compound  case  method  remark  free-surface segregation energy from an interstitial site in bulk Ru (negative if bound) (solute at its most stable site on either fracture surface) [eV]
hcp Ru (10-11)[1-210] symmetric tilt grain boundary containing N  solute coverage of one atom per 0.66 nm²  r2SCAN meta-GGA  not checked against measurements  -2.98